Simulation summary

When neutral interstitial O in GaAl$_{4}$As$_{2}$Sb$_{3}$ [No. 1] (pure-element reservoirs, 40-atom supercell) is calculated with DFT (LDA) (remark: doubtful: it includes the strain energy of another functional's geometry), the defect formation energy is -1.98 eV.
We ran DFT-HSE06 on TiS$_{2}$ [No. 87] and found that its calculated largest eigenvalue gap in the neighborhood of the Fermi level is 1.003 eV and its calculated gap between the highest occupied and lowest unoccupied levels is 1.003 eV. In the lab, TiS2 (P-3m1) shows a band gap of 0.2 eV (approximate, degenerate semiconductor).
We ran N12 on B substituting for N in Ti2InN [P63/mmc] (1 in 8) and found that its substitutional energy is 1.76 eV.
When Sr3CaZn2 [P4mm] is calculated with DFT-r2SCAN, the DOS within ~0.2 eV of E$_{F}$ is 0.824 states/eV per atom.
When the (010) surface of TiNiCu$_{2}$ [No. 11] (slab thickness = 7.5 Å) is calculated with DFT-HSE06 (remark: doubtful: it includes the strain energy of another functional's geometry), the surface energy σ is 1.89 J m-2.
We ran r²SCAN+D4 on the (010) surface of Ga$_{4}$NP$_{2}$As [No. 8] (slab thickness = 3.7 Å) (remark: doubtful: it includes the strain energy of another functional's geometry) and found that its surface energy σ is 0.69 J m-2.
When the (110) surface of LiInF$_{3}$ [No. 2] (slab thickness = 8.8 Å) is calculated with DFT-PBEsol, the E$_{vac}$ − E$_{F}$ is 5.21 eV.
We ran GW (G0W0@r²SCAN) on CsKSeF$_{6}$ [No. 149] and found that its calculated largest eigenvalue gap in the neighborhood of the Fermi level is 7.775 eV and its calculated gap between the highest occupied and lowest unoccupied levels is 7.775 eV.
When the (11$\bar{2}$0) surface of TiV$_{3}$C$_{2}$P$_{2}$ [No. 156] (slab thickness = 7.6 Å) is calculated with DFT-HSE06 (remark: doubtful: it includes the strain energy of another functional's geometry), the surface energy σ is 2.71 J m-2.
We ran r²SCAN+rVV10 on a neutral missing B atom in Mg$_{3}$BN$_{3}$ [No. 123] (56-atom simulation cell) and found that its total spin moment per cell is 3 μB and its largest local magnetic moment (spin contribution) is 0.415 μB.
We ran DFT-r2SCAN on a Cd substitutional on Ge in Heusler FeCo$_{2}$Ge [No. 225] (sublattice concentration 1/8) and found that its DOS within ~0.4 eV of E$_{F}$ is 0.213 states/eV per atom, its electron spin polarization in an energy window around E$_{F}$ is 50.56 %, its total spin moment per cell is 46 μB and its largest local magnetic moment (spin contribution) is 3.112 μB.
When the (11$\bar{2}$0) surface of TiPo [No. 194] (slab thickness = 3.7 Å) is calculated with TM (remark: doubtful: it includes the strain energy of another functional's geometry), the surface energy σ is 0.64 J m-2.
We ran r²SCAN+SOC on the (100) surface of Sc2Pd2Sn [P4/mbm] (3.7 Å film) and found that its E$_{vac}$ − E$_{F}$ is 4.06 eV.
When the (10$\bar{1}$0) surface of Sc$_{2}$Fe$_{3}$Al [No. 194] (slab thickness = 8.6 Å) is calculated with DFT-HSE06, the calculated band gap E$_{g}$ is 0.00 eV.
When the (001) surface of Zr8Au [I4/mmm] (8.4 Å film) is calculated with DFT-HSE06 (remark: doubtful: it includes the strain energy of another functional's geometry), the surface energy σ is 1.47 J m-2.
When a neutral F vacancy (site 3 of 3) in ZnInF5 [C2/c] (28-atom cell, from the pure elements) is calculated with SevenNet-0 (machine-learned potential), the defect formation energy is 3.29 eV.
We ran DFT-PBEsol on a neutral missing Mn atom (site 1 of 3) in Mn$_{3}$Co [No. 139] (32-atom simulation cell) (remark: doubtful) and found that its DOS within ~0.4 eV of E$_{F}$ is 1.154 states/eV per atom, its electron spin polarization in an energy window around E$_{F}$ is 9.35 %, its total spin moment per cell is 2.564 μB and its largest local magnetic moment (spin contribution) is 1.971 μB.
When an As substitutional on Te (site 1 of 4) in ZrSeTe [No. 8] (sublattice concentration 1/12) is calculated with HSE06+D3(BJ), the DOS within ~0.4 eV of E$_{F}$ is 0.126 states/eV per atom.
We ran DFT-PBEsol on Sc4Si3Ge [Cm] and found that its heat of formation is -0.90 eV atom⁻¹.
We ran r²SCAN+rVV10 on As substituting for S (site 3 of 3) in TiPtS3Te [P3m1] (16.7% As) and found that its DOS within ~0.4 eV of E$_{F}$ is 0.464 states/eV per atom.
When Cu$_{4}$Rh$_{2}$TiAl$_{5}$ [No. 139] is calculated with DFT-r2SCAN (remark: doubtful: the cell and its end members may not have kept one structure), the mixing enthalpy with respect to P4/mmm Cu$_{2}$RhAl$_{3}$ and P4/mmm Cu$_{2}$RhTi$_{3}$ is -55.41 meV atom⁻¹.
When Ra$_{2}$YMoO$_{6}$ [No. 225] is calculated with DFT-HSE06, the DOS within ~0.4 eV of E$_{F}$ is 0.357 states/eV per atom.
When Y$_{2}$Pt$_{4}$Al$_{3}$Ge [No. 115] is calculated with r²SCAN+SOC, the DOS within ~0.4 eV of E$_{F}$ is 0.418 states/eV per atom.
We ran HISS on the (010) surface of Cs$_{2}$AgVS$_{4}$ [No. 70] (slab thickness = 13.9 Å) and found that its calculated band gap E$_{g}$ is 2.38 eV.
When a substitutional Ca impurity (12-fold site) in W [No. 223] (sublattice concentration 1/32) is calculated with TPSS, the DOS within ~0.4 eV of E$_{F}$ is 0.560 states/eV per atom.
When the (010) surface of BaN$_{6}$ [No. 11] (slab thickness = 10.8 Å) is calculated with HISS, the calculated band gap E$_{g}$ is 5.49 eV.
We ran DFT (LDA) on the (10$\bar{1}$0) surface of CoSn [No. 194] (slab thickness = 10.0 Å) (remark: doubtful: it includes the strain energy of another functional's geometry) and found that its surface energy σ is 1.68 J m-2.
When a neutral missing Ga atom (site 1 of 3) in GaAlAs$_{2}$ [No. 156] (pure-element reservoirs, 48-atom supercell) is calculated with DFT (LDA) (remark: doubtful: it includes the strain energy of another functional's geometry), the defect formation energy is 3.49 eV.
We ran N12 on CoTeO$_{3}$ [No. 62] (remark: not the ground state) and found that its largest local magnetic moment (spin contribution) is 2.507 μB.
When the (10$\bar{1}$0) surface of MgScNi [No. 189] (slab thickness = 6.1 Å) is calculated with DFT-r2SCAN, the calculated band gap E$_{g}$ is 0.00 eV.
When the (11$\bar{2}$0) surface of EuPdP [No. 194] (slab thickness = 6.2 Å) is calculated with MACE-MPA-0 (machine-learned potential), the surface energy σ is 1.09 J m-2.
When Ba$_{3}$Ti$_{2}$MoO$_{9}$ [No. 164] is calculated with HSEsol+SOC (remark: doubtful: the run may have ended in a false, metastable or unconverged electronic or spin state), the DOS within ~0.4 eV of E$_{F}$ is 0.166 states/eV per atom.